Simulation summary

According to r2SCAN meta-GGA, LaFeGeN (P4/nmm) (remark: metallic, and in good metals electrons carry most of the heat) has a Pugh's ratio B/G of 1.94, a longitudinal sound velocity of 5.36 km s⁻¹, a transverse wave speed cT of 2.96 km s⁻¹, a Debye sound velocity vD of 3.30 km s⁻¹, a Debye temperature (ΘD) of 387 K and a κL,min of 0.97 W/m·K.